Calculated properties

Crystal  Case  Functional  Minimum nonbonded O(ads)···Cl(surf) distance [Å]  Largest Δd(O-O) on adsorption [Å]
O2 adsorbate on c(2×2) Cl/Cu(100), 0.5 ML Cl at fourfold hollows  molecularly adsorbed at 0.99 per nm²  r2SCAN+rVV10  3.39  0.000